Computed values

TM predicts that the (100) surface of Sn2Ge3SeTe4 in Imm2 (6.3 Å film) (remark: doubtful: it includes the strain energy of another functional's geometry) has a surface energy of 0.51 J/m2.